Calculated properties

Q: What does DFT (PBEsol) give for the (11-20) surface of KMgAs (P63mc) (6.7 Å film)?
A: The E_surf is 0.5 J/m².

Q: What does PET-OMat-S (machine-learned potential) give for the K2PtC2(11-20) surface (P-3m1, no. 164) (7.6 Å thick)?
A: The E_surf is 0.3 J/m².

Q: What does DFT (LDA) give for the c-Na3SbS4(001) surface (17.8 Å thick) (remark: doubtful: it includes the strain energy of another functional's geometry)?
A: The E_surf is 0.4 J/m².

Q: What does DFT (PBEsol) give for the ThCr2Si2-type BaRh2As2(101) surface (7.7 Å thick)?
A: The E_surf is 0.9 J/m².

Q: What does DFT (PBE) give for the Y2O3(0001) surface (R-3c, no. 167) (7.6 Å thick)?
A: The E_surf is 1.3 J/m².
In experiments on Y2O3 (cubic, Ia-3), the mean surface energy is 1.66 J/m² (surface enthalpy).

Task: estimate the DFT (LDA) result for the Ta2NbC3(010) surface (Immm, no. 71) (6.7 Å thick) (remark: doubtful: it includes the strain energy of another functional's geometry).
Answer: E_surf 1.9 J/m²

Q: What does DFT (PBE) give for the FeNi(11-20) surface (P-6m2, no. 187) (7.6 Å thick)?
A: The E_surf is 2.2 J/m².

Task: estimate the rVV10 result for the TaSiAs(100) surface (P4/nmm, no. 129) (3.5 Å thick) (remark: doubtful: it includes the strain energy of another functional's geometry).
Answer: E_surf 1.5 J/m²